Simulation summary

| crystal | space group | system | functional | result |
|---|---|---|---|---|
| HfAu(100) | #129 | outermost layer a half-occupied layer of HfAu, subsurface HfAu | r2SCAN meta-GGA | Hf surface-atom displacement along the outward normal, referenced to the slab center -0.28 angstrom; Au surface-atom displacement along the outward normal, referenced to the slab center -0.14 angstrom |
| HfRuIrGa(100) | #216 | outermost layer a half-occupied layer of RuIr, subsurface HfGa | r2SCAN meta-GGA | Ru surface-atom displacement along the outward normal, referenced to the slab center -0.26 angstrom; Ir surface-atom displacement along the outward normal, referenced to the slab center -0.28 angstrom |
| Na2O2(10-10) | #189 | outermost layer Na, subsurface 2 O, Na and Na2O2 | r2SCAN meta-GGA | Na surface-atom displacement along the outward normal, referenced to the slab center -0.09 angstrom |
| LaMoO4 | C2/c | (110) surface, ending in La over O | r²SCAN+U | La surface-atom displacement along the outward normal, referenced to the slab center -0.32 angstrom |
| Bi3Te4(10-11) | #166 | outermost layer Te, subsurface Bi, Te and Bi | r²SCAN+rVV10 | Te surface-atom displacement along the outward normal, referenced to the slab center -0.53 angstrom |
| ScCoGe(100) | #62 | outermost layer Sc, subsurface Co | r2SCAN meta-GGA | Sc surface-atom displacement along the outward normal, referenced to the slab center -0.24 angstrom |
| CoGa2S4(001) | #82 | outermost layer a half-occupied layer of Ga, subsurface 2 S | r2SCAN meta-GGA | Ga surface-atom displacement along the outward normal, referenced to the slab center -1.36 angstrom |
| La3CrN5(101) | #140 | outermost layer a half-occupied layer of N, subsurface N and La | r2SCAN meta-GGA | N surface-atom displacement along the outward normal, referenced to the slab center -0.47 angstrom |